Calculated properties

formula & space group & theory & interband ε$_{2}$ at 3 eV & interband ε$_{2}$ at 5 eV \\
\hline
Pd$_{8}$In$_{2}$Sn & C2/m, No. 12 & r²SCAN & 9.3 & 6.2 \\